Mo₂Mn₂FeB₂ [Pmmn] was studied in r²SCAN, where its net magnetic moment μ equals 0.00 μB per atom.

Within r²SCAN, Mn₂FeRhPt₂ [P4/nmm] (remark: the magnetic order is undecided) is found to have a net magnetic moment μ of 0.00 μB per atom.

Ta2Ni2Ga [P4/mbm] was studied in r²SCAN, where its net magnetic moment μ equals 0.00 μB per atom.

NpMn₂Si₂ [I4/mmm] was studied in r²SCAN, where its net magnetic moment μ equals 0.00 μB per atom.

Hg7F13 [P4/mmm] was studied in r²SCAN, where its net magnetic moment μ equals 0.00 μB per atom.

LiPt₂Al [Fm3̄m] was studied in GGA-PBE, where its net magnetic moment μ equals 0.00 μB per atom.

Tb₂Pd₂Pb [P4/mbm] was studied in GGA-PBE (remark: 4f moments left out), where its net magnetic moment μ equals 0.00 μB per atom.

Within r2SCAN+rVV10, LiPbF₃ [Cmcm] is found to have a net magnetic moment μ of 0.00 μB per atom.

Within r²SCAN, RbMn₂P₂H [I4mm] is found to have a net magnetic moment μ of 0.00 μB per atom.

ZrCI [C2/m] was studied in r2SCAN+rVV10, where its net magnetic moment μ equals 0.00 μB per atom.

TlHgBr₃ [Cmcm] was studied in r2SCAN+rVV10, where its net magnetic moment μ equals 0.00 μB per atom.

Within HSE, Mg2ZnN2 [R-3m] is found to have a net magnetic moment μ of 0.00 μB per atom.

LaNiGeN [P4/nmm] was studied in r²SCAN (remark: the magnetic order is undecided), where its net magnetic moment μ equals 0.00 μB per atom.

Within r²SCAN, Re₂CuSnSb₄ [I4̄2m] is found to have a net magnetic moment μ of 0.00 μB per atom.

LiBaInAs2 [I-4m2] was studied in r²SCAN, where its net magnetic moment μ equals 0.00 μB per atom.

Na₂LiFeF₆ [Fm3̄m] was studied in HSE, where its net magnetic moment μ equals 0.00 μB per atom.

Within r²SCAN, Ba3Cr3N8 [Cmm2] is found to have a net magnetic moment μ of 0.00 μB per atom.

Within r²SCAN, Ti₃AlB₂ [Pmmm] is found to have a net magnetic moment μ of 0.00 μB per atom.

Within r²SCAN, Ca₂Ni₃Ge₂Si₂ [P4̄m2] is found to have a net magnetic moment μ of 0.00 μB per atom.

Within r²SCAN, Pd₅Cl₁₄ [C2/m] is found to have a net magnetic moment μ of 0.00 μB per atom.

Ti₃TcN [Pm3̄m] was studied in r²SCAN, where its net magnetic moment μ equals 0.12 μB per atom.

La₄Cu₂Fe₂O₁₁ [Pm] was studied in r2SCAN+rVV10, where its net magnetic moment μ equals 0.00 μB per atom.

Lu₃TlAs₂S₂ [R3̄m] was studied in rev-vdW-DF2, where its net magnetic moment μ equals 0.00 μB per atom.

Within r²SCAN, RbSb₂F₇ [C2/m] is found to have a net magnetic moment μ of 0.00 μB per atom.

Within r2SCAN+rVV10, NaCu₂InI₆ [C2/m] is found to have a net magnetic moment μ of 0.00 μB per atom.

half-Heusler ZrCoAs was studied in LDA, where its net magnetic moment μ equals 0.00 μB per atom.

V₇Pd [Pm3̄] was studied in GGA-PBE, where its net magnetic moment μ equals 0.00 μB per atom.

Pb3O4 [P42/mbc] was studied in r²SCAN, where its net magnetic moment μ equals 0.00 μB per atom.

Within r²SCAN, SrAc₂O₄ [I4̄2d] is found to have a net magnetic moment μ of 0.00 μB per atom.

RbFeIO₆ [C2] was studied in r2SCAN+U (remark: the magnetic order is undecided), where its net magnetic moment μ equals 0.44 μB per atom.

Mn₄CrS₅ [C222₁] was studied in r2SCAN+rVV10, where its net magnetic moment μ equals 0.00 μB per atom.

Within r²SCAN, Ba₂FeRhO₆ [R3̄m] is found to have a net magnetic moment μ of 0.50 μB per atom.